DFT results

We ran r2SCAN on K2NiPbO4 (P2/m) (spins alternating (010) planes) and found that its average volume per atom is 14 Å^3/atom. We ran PET-OMat-S (machine-learned potential) on HfPd8 (I4/mmm, tetragonal) and found that its average volume per atom is 16 Å^3/atom. When AgCuGa2Mn4 (Pm, monoclinic) is calculated with PET-OMat-S (machine-learned potential), the average volume per atom is 13 Å^3/atom. When AlPt2 (Pnma, orthorhombic) (+0.5% biaxial strain in the (100) plane) is calculated with PBEsol, the average volume per atom is 15 Å^3/atom.